{"formula": "monoclinic hafnia", "sg": "P2_1/c", "case": "interstitial copper atom next to calcium incorporated on the hafnium sublattice, charge +2, spin 1/2, about C1 symmetry, nucleus: Cu with 4 O at 1.80 to 1.83 Å, 1 Ca at 2.56 Å and 1 Hf at 2.60 Å, part of the defect, 3.86 Å from the atom with the most spin", "xc": "HSE", "remark": "not checked against measurements", "quadrupole coupling eQVzz/h of ⁶³Cu [MHz]": 66.9, "field-gradient asymmetry η": 0.01}
{"formula": "zincite (zinc(II) oxide)", "case": "sulfur incorporated on the oxygen sublattice next to copper incorporated on the zinc sublattice, charge 0, spin 1/2, about Cs symmetry, nucleus: Cu with 3 O at 1.91 to 2.12 Å and 1 S at 2.22 Å, part of the defect and with the most spin", "xc": "DD-PBE0 on HSE06 geometries", "remark": "not checked against measurements", "quadrupole coupling eQVzz/h of ⁶³Cu [MHz]": 116}